DFT results

1. Sb₂SiTe₅ (#1): r²SCAN+rVV10 magnetic moment per atom 0.0 Bohr magnetons per atom
2. BeGaSiP₃ (#122): r²SCAN+rVV10 magnetic moment per atom 0.0 Bohr magnetons per atom
3. MgSO₂ (#2): r²SCAN+rVV10 magnetic moment per atom 0.0 Bohr magnetons per atom
4. Cu₄Mn₃FeIn₈O₂₀ (#25): r²SCAN+U magnetic moment per atom 0.0 Bohr magnetons per atom
5. Zn₂BeSe₃ (#9): r²SCAN+rVV10 magnetic moment per atom 0.0 Bohr magnetons per atom
6. Ti₁₅MnC₁₃ (#160): r2SCAN magnetic moment per atom 0.0 Bohr magnetons per atom
7. Sc₂Re (#147): r2SCAN (remark: the magnetic order is undecided) magnetic moment per atom 0.2 Bohr magnetons per atom
8. TiCu₃Si₃ (#63): r2SCAN magnetic moment per atom 0.0 Bohr magnetons per atom
9. Rb₈Ba₆Lu₆PdTe₇O₄₂ (#148): r2SCAN magnetic moment per atom 0.0 Bohr magnetons per atom
10. Y₂Mn₂Ni (#64): r2SCAN magnetic moment per atom 1.2 Bohr magnetons per atom
11. CaMgRh₂O₅ (#12): r2SCAN magnetic moment per atom 0.0 Bohr magnetons per atom
12. Cs₂Sn₂Se₃ (#198): rev-vdW-DF2 magnetic moment per atom 0.0 Bohr magnetons per atom